DFT results

| crystal | space group | functional | remark | bulk modulus [GPa] |
|---|---|---|---|---|
| KBeN | Cmce | GGA-PBEsol | - | 55 |
| Pb4GeTe5 | I4/mmm, No. 139 | MACE-MPA-0 (machine-learned potential) | - | 39 |
| Y3Au2Si | P4/mmm, No. 123 | PET-MAD-S 1.6 (machine-learned potential) | - | 76 |
| Cs2RhF5 | P4/mmm, No. 123 | HSEsol | - | 27 |
| Ir2SnGeSe8 | P-1, No. 2 | rVV10 | - | 46 |
| MoMnFeAl | P4mm | HSE | - | 235 |
| TiTaCoAl5 | P4/mmm, No. 123 | GGA-PBEsol | not the ground state | 125 |
| Mo2Co3Ag | P-6m2, No. 187 | MACE-MPA-0 (machine-learned potential) | - | 178 |
| ordered Ba0.5Ca0.5Mg | P4/mmm, No. 123 | r²SCAN | - | 20 |
| WTa2Ru5 | Fmm2 | GGA-PBEsol | - | 292 |
| Sc2YAlO6 | R-3 | r²SCAN | - | 160 |
| CaPtAl3 | I4mm, No. 107 | HSE | - | 84 |
| ordered Ag5Si0.5Ge0.5 | Imm2, No. 44 | PET-OMat-S (machine-learned potential) | - | 89 |
| In2S2Se | R-3m | PET-OMat-S+D3(BJ) (machine-learned potential) | - | 40 |
| Ta2WB6 | R-3m, No. 166 | GGA-PBEsol | - | 320 |
| AuCuSb2 | Amm2 | GGA-PBEsol | - | 71 |